Calculated properties

## non-crystalline InGaZnO4, Ga atom (neighbours O at 1.84, 1.85 and 1.87 Å; H at 1.69 Å; nearest metal Ga at 2.97 Å; 1.69 Å from the defect) at interstitial H (charge -1; as H on metal; nearest metals Ga at 1.7 Å, Zn at 1.7 Å, Ga at 3.0 Å, In at 3.3 Å and Ga at 3.4 Å)
HSE06 on r2SCAN geometries results
remark: such values missed their lab check; a learned potential made the glass; the structure isn't a minimum in HSE06; usually not the lowest form at this charge
C_Q (e²qQ/h) of ⁷¹Ga: 11.9 MHz
quadrupolar asymmetry: 0.31